First-principles data

## amorphous oxide with a metal composition of In:Ga:Zn = 1:2:1, O atom (neighbours Ga at 1.85 Å (which has 4 O), Ga at 1.86 Å (4 O), Zn at 2.00 Å (4 O); 3.36 Å from the defect) at an O vacancy (charge +2; the missing O was bonded to 2 Ga and 1 Zn; nearest metals Zn at 2.1 Å, Ga at 2.3 Å, Ga at 2.9 Å, Ga at 3.0 Å and Zn at 3.7 Å), 1 eV broadening, energy scale calibrated to ZnO's measured peak
r2SCAN with a full core hole results
remark: not checked against measurements; a learned potential made the glass
O K-edge σ_abs at peak 1 of 3: 1.12 Mb
σ_abs at O K-edge peak 2 of 3: 0.93 Mb
absolute height of the 3rd of 3 oxygen K-edge absorption peaks: 0.36 Mb

## monoclinic hafnium oxide [P2₁/c], nearest-neighbor Sn_Hf–Oᵢ pair, charge +1, spin 1/2, about C1 symmetry, nucleus: O with 1 Sn at 2.05 Å and 2 Hf at 2.07 to 2.15 Å, 3.3 Å from the atom with the most spin
r2SCAN on HSE06 geometries results
¹⁷O nuclear quadrupole coupling e²Qq/h: -3.80 MHz
spin density integrated over the atom's Voronoi cell: 0.014 electrons

## homogeneous gas-phase protolytic reaction between MoH₃Cl₂ and H₂ producing MoH₄Cl and HCl
collision-limit rate theory on r2SCAN-D4//ωB97X-D3(BJ) results
remark: the same calculation in ωB97M-V missed its lab check on rates; no saddle was found, and the real rate may be far lower
base-10 logarithm of an upper limit to the limiting high-pressure rate constant k∞ in cm³ molecule⁻¹ s⁻¹ at 100 °C: -29.2
base-10 logarithm of an upper limit to the limiting high-pressure rate constant k∞ in cm³ molecule⁻¹ s⁻¹ at 200 °C: -24.7
base-10 logarithm of an upper limit to the limiting high-pressure rate constant k∞ in cm³ molecule⁻¹ s⁻¹ at 300 °C: -21.8
base-10 logarithm of an upper limit to the limiting high-pressure rate constant k∞ in cm³ molecule⁻¹ s⁻¹ at 400 °C: -19.7

## (Ge, Ti) co-doped monoclinic Hf₀.₅Zr₀.₅O₂ (P21/c) with 3.12% Ge and 3.12% Ti on the cation sites, stress-free, one quasi-random Hf15Zr15GeTiO64 cell
HSE06 on r2SCAN+rVV10 geometries results
remark: not checked against measurements
energy relative to the polar orthorhombic Pca2_1 phase: -64.7 meV per formula unit

## non-crystalline Ga₂O₃, Ga atom (bonded to 4 O; 3.45 Å from the defect) at an O vacancy holding two H (charge +2; as one H on metal and a hydroxyl; the missing O was bonded to 3 Ga; nearest metals Ga at 1.7 Å, Ga at 2.1 Å, Ga at 2.9 Å, Ga at 3.3 Å and Ga at 3.4 Å)
r2SCAN results
remark: not checked against measurements; a learned potential made the glass; without the cell's charged background, about 0.2 eV higher per unit of positive charge; with the core hole its sign may differ
initial-state chemical shift of the Ga 1s binding energy from its mean in the defect-free film: -0.28 eV
defect-induced initial-state shift in the Ga 1s binding energy of the same atom: -0.29 eV

## gas-phase dissociative ionization e⁻ + SnCl3(hfac) → SnCl2(hfac)⁺ + Cl + 2 e⁻, hfac: hexafluoroacetylacetonato
ωB97M-V//ωB97X-D3(BJ) results
remark: not checked against measurements
Eth (thermochemical, 0 K): 10.92 eV

## initially bare diamond(100), with symmetric dimers (2×1), after adsorbing 15.8 Cl per nm², 1.01 nm² cell
r2SCAN+rVV10 results
remark: a rebuilt layer, which a real surface needn't reach; from a provisional projection; r2SCAN+rVV10's magnetism here may be an artefact
mean Cl-C ICOHP for added Cl bonded to 1 C: -8.53 eV
ICOBI_avg (Cl–C) for added Cl with 1 Cl–C bonds: 0.98

## gaseous GeHI2, name: diiodogermyl radical
G0W0@ωB97X-D3(BJ)//ωB97X-D3(BJ) results
remark: not checked against measurements
binding energy of occupied level 13, counted from the highest, with levels of like energy grouped: 21.9 eV